Calculations on AlGaSbAs (space group No. 65) with HSE06 hybrid DFT yield an E_form of -0.31 eV per atom. With HSE06 hybrid DFT, we obtain for MgZnHg2STe3 (space group No. 6) an E_form of -0.55 eV per atom.